Calculated properties

With r2SCAN meta-GGA, we obtain for MnFe2CoNi12 intermetallic in No. 166 a net magnetic moment of 1.28 μB/atom.
Calculations on GaAlP2 in P-4m2 with GGA-PBEsol yield a density of 3.251 g/cm³, a mean distance to the nearest neighbour of 2.361 Å, a lattice constant a of 3.857 Å, a lattice constant c of 5.447 Å and a mean distance from the P site to its 4 nearest neighbours of 2.361 Å.
With GGA-PBE, we obtain for the scandium indium aluminum nitride ScInAl2N4 in No. 156 (ε_biax = -1.5% in the (11-20) plane) (remark: without LO-TO splitting) a highest zone-center phonon frequency of 785 cm-1.
Calculations on TiPtSe4 in P-3m1 with GFN1-xTB (tight binding) yield a density of states within about 0.4 eV of the Fermi level of 0.934 states/eV per atom.
Calculations on the manganese tungsten silicide MnWSi2 in No. 38 with GGA-PBEsol yield a formation energy of -0.13 eV/atom.
Calculations on Be2YN2Cl in P-6m2 with HSE06@PBE yield a theoretical band gap of 2.36 eV.
Calculations on the barium zirconium titanium oxide Ba2ZrTiO6 in No. 225 (at the lattice parameters of Pb2ZrTiO6) with GGA-PBE yield a theoretical smallest direct gap of 2.467 eV.
With r²SCAN+D4, we obtain for a sheet of Al2SeS (+1.5% biaxial strain in its plane) an ionization energy of 6.21 eV.
Calculations on the gadolinium aluminum oxide GdAlO3 in No. 167 (under uniaxial strain of +3% in the [1-100] direction) with rigid-ion Morse (force field) (remark: doubtful: the cells may differ in a second way, such as a distortion that only some of them made, so their differences needn't come from the stated change) yield an energy relative to the unstrained cell of 2.492 meV/atom and a uniaxial stress, positive in tension of 5.883 GPa.
Calculations on the lithium beryllium antimonide LiBeSb in No. 194 with GGA-PBE yield a formation energy of -0.17 eV/atom.
Calculations on beta-InSe in No. 194 (ε_biax = -3% in the (0001) plane) with PBE+D3(BJ) yield a volume of 28.3 Å³/atom.
Calculations on the gallium aluminum nitride GaAl2N3 in No. 36 with GGA-PBEsol yield a longest distance from Ga to its first shell of neighbours of 1.958 Å.
Calculations on the indium gallium antimonide In2GaSb3 in No. 44 with GGA-PBE (remark: doubtful: it includes the strain energy of another functional's geometry) yield a formation energy of -0.13 eV/atom.
Calculations on the ruthenium molybdenum silicide Ru6MoSi6 in No. 191 with r2SCAN meta-GGA yield a formation energy of -0.24 eV/atom.
With GGA-PBEsol, we obtain for the cesium tin cadmium iodide Cs2SnCdI6 in No. 83 (biaxially strained by +1.5% in the (100) plane, cell otherwise fixed) a hole mass (harmonic mean over directions) of 0.333 m_e.
With GGA-PBEsol, we obtain for the lithium bismuth sulfide Li3BiS3 in No. 161 (at 5 GPa) a lattice constant a of 10.36 Å, a lattice constant c of 7.534 Å, a density of 4.638 g/cm³, a mean distance to the nearest neighbour of 2.424 Å, a shortest distance from S to its first shell of neighbours of 2.396 Å and a longest distance from S to its first shell of neighbours of 2.591 Å.